Simulation summary

When the (101) facet of distorted infinite-layer CaFeO2 (top layer O, then Fe) is calculated with r²SCAN+U, the m_loc of the uppermost Fe sites is 3.09 μB.
When the (031) facet of Co3C [Pnma, No. 62] (top layer C, then 2 Co) is calculated with r2SCAN meta-GGA, the m_loc of the uppermost Co sites is 1.48 μB.
We ran r2SCAN meta-GGA on the (110) facet of Heusler Co2ZrSn (top layer Co2ZrSn, then Co2ZrSn) and found that its m_loc of the uppermost Co sites is 1.40 μB.
When the (101) surface of KMnF4·H2O [C2/c] (ending in K over FH) is calculated with r²SCAN+U, the m_loc of the uppermost Mn sites is 3.23 μB.
When the (101) surface of CsV2OS2 [P4/mmm] (ending in half a plane of VO over S) is calculated with r2SCAN meta-GGA, the m_loc of the uppermost V sites is 1.69 μB.
When the (010) facet of In2CrTiF8 [P-1, No. 2] (top layer half a plane of In, then 2 F) is calculated with r²SCAN+U+rVV10, the m_loc of the uppermost Cr sites is 2.39 μB and the m_loc of the uppermost Ti sites is 0.69 μB.
When the (201) facet of tetragonal Gd2Mo3O12 (top layer O (out of 3 O), then O, O, Gd, 2 O (out of 3 O) and O) is calculated with r2SCAN meta-GGA, the m_loc of the uppermost Gd sites is 6.82 μB.
We ran r2SCAN meta-GGA on the (110) surface of SrCu2O3 [Cmmm] (ending in half a plane of O over Cu, O and Sr) and found that its m_loc of the uppermost Cu sites is 0.36 μB.
When the (12-1) facet of K3CeP2S8 [P21/c, No. 14] (top layer K4S2, then K2Ce2S10) is calculated with r²SCAN+rVV10, the m_loc of the uppermost Ce sites is 1.00 μB.
We ran r²SCAN+rVV10 on the (001) facet of K2OsCOBr5 [Pnma, No. 62] (top layer O, then Br, C, Br, Br and 2 K) and found that its m_loc of the uppermost Os sites is 0.43 μB.
We ran r2SCAN meta-GGA on the (0001) facet of Zr2Fe3Ge [P63/mmc, No. 194] (top layer half a plane of Ge, then Zr) and found that its m_loc of the uppermost Zr sites is 0.62 μB.
When the (101) facet of GdTl [P4/mmm, No. 123] (top layer GdTl, then GdTl) is calculated with r2SCAN meta-GGA, the m_loc of the uppermost Gd sites is 7.48 μB.
We ran r2SCAN meta-GGA on the (100) surface of TiV2N [P4/nmm] (ending in TiV2N over TiV2N) and found that its m_loc of the uppermost V sites is 1.62 μB.
We ran r²SCAN+rVV10 on the (10-12) surface of EuAuSb [P63/mmc] (ending in AuSb over 2 Eu) and found that its m_loc of the uppermost Eu sites is 6.88 μB.
When the (010) facet of CeRu2B2 [Fddd, No. 70] (top layer B, then CeRu2) is calculated with r2SCAN meta-GGA, the m_loc of the uppermost Ce sites is 0.96 μB.
We ran r2SCAN meta-GGA on the (001) facet of tetragonal CrB [I41/amd, No. 141] (top layer Cr, then B) and found that its m_loc of the uppermost Cr sites is 2.22 μB.
We ran r2SCAN meta-GGA on the (0001) facet of MnAl2Si [P63/mmc, No. 194] (top layer Al, then MnSi) and found that its m_loc of the uppermost Mn sites is 1.43 μB.
When the (010) surface of Lu2Cu(SO4)2(TeO3)2 [P-1] (ending in O over 2 O) is calculated with r2SCAN meta-GGA, the m_loc of the uppermost Cu sites is 0.69 μB.
We ran r2SCAN meta-GGA on the (110) facet of EuSi6 [Cmcm, No. 63] (top layer 2 Si, then Eu) and found that its m_loc of the uppermost Eu sites is 6.87 μB.
When the (110) facet of inverse spinel NiGa2O4 [Imma, No. 74] (top layer half a plane of Ga, then NiGaO4) is calculated with r²SCAN+U, the m_loc of the uppermost Ni sites is 1.63 μB.
We ran r2SCAN meta-GGA on the (100) facet of Ba2Cu(BO3)2 [C2/m, No. 12] (top layer Ba, then O) and found that its m_loc of the uppermost Cu sites is 0.63 μB.
When the (110) surface of Pd [Fm-3m] (ending in Pd over Pd) is calculated with r2SCAN meta-GGA, the m_loc of the uppermost Pd sites is 0.42 μB.
When the (10-1) facet of CuTi2O2(PO4)2 [P21/c, No. 14] (top layer TiO2, then O) is calculated with r2SCAN meta-GGA, the m_loc of the uppermost Cu sites is 0.70 μB.
We ran r2SCAN meta-GGA on the (0001) surface of MoFe2 Laves phase [P63/mmc] (ending in half a plane of Fe over Mo) and found that its m_loc of the uppermost Fe sites is 2.96 μB.